First-principles data

PtCo<sub>4</sub>Mn<sub>3</sub> in P-4m2, Ga atom occupying a Co lattice site (site 3 of 3), 1 in 16 | r2SCAN (remark: doubtful: the run may have ended in a false, metastable or unconverged electronic or spin state) | substitution energy: -0.53 eV
LaCsSTe (11-20) surface in R3m, 6.7 Å film | HSE06 | electron affinity: 2.05 eV
Mg5Pt2 in C2/c, (001) surface, 3.7 Å film | HISS | work function: 2.81 eV
Zn₈SSeTe₆ in Pmm2, orthorhombic, neutral Te antisite on the Zn site (next to 1 S and 3 Te), relative to the pure elements, supercell of 32 atoms | HSE06 (remark: doubtful: it includes the strain energy of another functional's geometry) | formation energy: 3.88 eV
Sr2Rh4ZnSn3 in P-4m2, neutral Zn-on-Sn antisite (4-fold site), 30-atom cell | LAK | density of states within about 0.4 eV of the Fermi level: 0.412 states/eV per atom
TaSi<sub>3</sub>C<sub>4</sub> in Amm2, neutral Li interstitial defect, 32-atom cell, from the pure elements | r2SCAN | formation energy: 1.09 eV
MnP-type NiSi (001) surface in Pnma, 11.0 Å film | HSEsol | density of states within about 0.2 eV of the Fermi level: 0.246 states/eV per atom
SiGe in Imm2, neutral Si-on-Ge antisite (next to 3 Ge and 1 Si), 32-atom cell | GFN1-xTB (tight binding) | theoretical widest gap near the Fermi level: 0.241 eV | theoretical gap between filled and empty levels: 0.241 eV; vs measured: Si0.5Ge0.5 (alloy, amorphous): optical gap 1.45 eV (film, hydrogenated a-Si,Ge:H, about 50 at.% Ge, glow discharge, Tauc plot)